Computed values

We ran PBE0@PBE on LiAg$_7$O$_4$ in C2/m ((100) biaxial strain, ε = +3%) and found that its computed minimum direct band gap is 1.858 eV.